crystal; symmetry; theory; remark; ω_max(Γ) [cm⁻¹]
Mg2Pd3Sb; P-3m1; DFT (PBEsol); without LO-TO splitting; 266
Ca2AuGa; P4/mmm; PET-OMat-S (machine-learned potential); without LO-TO splitting; 196
CrRh2; Cmcm, no. 63; DFT (PBEsol); without LO-TO splitting; 276
Ba5RhAu2; Pbam, no. 55; DFT (PBEsol); without LO-TO splitting; 119
Cu4Zn5; I4/mmm; AM05; without LO-TO splitting; 252
MgRhCuSn; F-43m, no. 216; DFT (PBEsol); without LO-TO splitting; 267
Ca3Ag2; P4/mbm, no. 127; DFT (PBEsol); without LO-TO splitting; 189
ordered Ba0.5Sr0.5Au2; Immm, no. 71; PET-OMat-S (machine-learned potential); without LO-TO splitting; 116